Computed values

KInSe2 (#122) by vdW-DF3-opt1 (remark: doubtful: it relaxed to a cell whose proportions differ from the given one's by over 8%) -> formation energy -0.87 eV per atom
AgZnAlSe3 (Cc) by PET-OMAD-S (machine-learned potential) -> formation energy -0.59 eV per atom
KPH (#1) by DFT-PBEsol -> formation energy -0.31 eV per atom
ordered Sc2Se0.5Te2.5 (#44) by DFT-PBEsol -> formation energy -1.00 eV per atom